Computed values

When the (10-10) surface of Cu5In [P-62m] (11.9 Å film) is calculated with GGA-PBEsol, the workfunction is 4.59 eV.

We ran PET-OMat-S (machine-learned potential) on a H$_\text{i}$ (q = 0) center in CaIn$_9$Sc$_2$ [No. 123] (24-site supercell, all Δμ = 0 relative to the elemental phases) and found that its formation energy E$_f$ is 0.36 eV.

When AgAl$_3$As$_2$Se$_2$ [No. 115] is calculated with GGA-PBEsol, the elastic stiffness constant C$_{13}$ is 54.01 GPa, the elastic stiffness constant C$_{33}$ is 92.80 GPa, the elastic stiffness constant C$_{44}$ is 29.06 GPa and the Voigt-Reuss-Hill Poisson ratio ν$_{VRH}$ is 0.329.

When a Pt$_\text{Au}$ center (5-fold site) in Au$_3$GeSn$_4$Sr$_2$ [No. 21] (1 of 9 replaced) is calculated with OFR2, the mean density of states in a window of roughly ±0.4 eV centred on E$_F$ is 0.349 states/eV per atom.

When 2H-S$_2$Ta [No. 194] is calculated with vdW-DF2, the mean density of states in a window of roughly ±0.4 eV centred on E$_F$ is 0.676 states/eV per atom.

When CGe$_4$ [No. 166] is calculated with PET-MAD-S 1.6 (machine-learned potential), the frequency of the lowest Γ-point optical mode (negative values denote imaginary frequencies) is 44.68 1/cm.

When a (0001)-cut slab of Ag$_3$Ga$_2$ (t ≈ 11 Å, outermost Ga atoms replaced with Al) is calculated with HSE (remark: doubtful: the cells may differ in a second way, such as a distortion that only some of them made, so their differences needn't come from the stated change), the workfunction is 4.42 eV.

When a (101)-oriented Au$_3$Mg$_2$Ti surface [No. 123] (12.0 Å thick layer) is calculated with HSE, the total magnetic moment per atom is 0.21 Bohr magnetons per atom.

When a Zn$_\text{Mg}$ center in AgCa$_3$Mg$_2$ [No. 123] (1 of 8 replaced) is calculated with r²SCAN, the energy of substitution is -0.13 eV.

When BiFeO$_6$Pb$_2$ [No. 12] is calculated with HSE (remark: not the ground state), the calculated band gap E$_g$ is 0.00 eV.

We ran LC-ωPBE on Co substituting for Sn in rock-salt SnTe [Fm-3m] (1 in 16) and found that its net magnetic moment of the simulation cell (spin only) is 3 μB and its largest local magnetic moment (spin contribution) is 2.583 μB.

We ran CAM-B3LYP on AsMgSe$_3$ [No. 148] and found that its median optical transition energy E$_{med}$ is 8.921 eV.